Computed values

compound; system; functional; remark; log10(r/s⁻¹) per free site from the gas at 1 Torr and 200 °C; log10(r/s⁻¹) per free site from the gas at 1 Torr and 300 °C; log10(r/s⁻¹) per free site from the gas at 1 Torr and 400 °C; log_10 k(100 °C) for barrier crossing by the adsorbed reactant (k in s⁻¹); log_10 k(200 °C) for barrier crossing by the adsorbed reactant (k in s⁻¹); log_10 k(300 °C) for barrier crossing by the adsorbed reactant (k in s⁻¹)
α-cristobalite SiO2(101) with 4.9 single silanols per nm²; "reaction O-Mg(C5H5)* + N2H4 → O-Mg(NHNH2)* + CpH (co-reactant's ligand exchange; following O-H* + MgCp2 → O-Mg(C5H5)* + CpH; the grafted Mg is bonded to one O and one OH of the surface), 1.63 nm² cell"; transition-state theory on RPBE//r2SCAN+rVV10; "r2SCAN+rVV10 missed its lab check on barriers; a lower path may exist"; -3.1; -2.4; -1.8; 3.7; 5.5; 6.7